DFT results

formula, symmetry, system, method, remark, result
beta-gallium sesquioxide, No. 12, "complex of carbon incorporated on the oxygen sublattice and sulfur incorporated on the oxygen sublattice, charge 0, on the O site with 3 Ga at 1.84 to 1.94 Å", r²SCAN, such values missed their lab check, "initial-state O 1s core-level binding-energy shift relative to the perfect crystal, averaged over 4 atoms 2.7 Å from the defect center -0.28 eV; initial-state O 1s core-level binding-energy shift relative to the perfect crystal, averaged over 2 atoms 3.4 Å from the defect center -0.21 eV; initial-state O 1s core-level binding-energy shift relative to the perfect crystal, averaged over 2 atoms 3.7 Å from the defect center -0.04 eV"
monoclinic hafnium(IV) oxide, No. 14, "complex of calcium incorporated on the hafnium sublattice and a hydrogen interstitial defect, charge -1", r²SCAN, such values missed their lab check, "O 1s binding energy shift from the defect-free crystal in the initial-state approximation, for one atom 3.2 Å from the defect centre (lower value of 2 site types at this distance) -0.49 eV; initial-state O 1s core-level binding energy shift relative to the pristine crystal, averaged over 2 atoms at 3.2 Å from the defect center (higher value of 2 inequivalent site types at that distance) -0.13 eV; initial-state O 1s BE shift vs. pristine bulk (one atom, 3.5 Å from defect center) -0.11 eV"